DFT results

KCd2InTe2Se2 (#42) | LDA (remark: doubtful: it includes the strain energy of another functional's geometry) | mixing energy relative to KCd2InSe4 and KCd2InTe4 in the I-42m structure: -12.29 meV atom⁻¹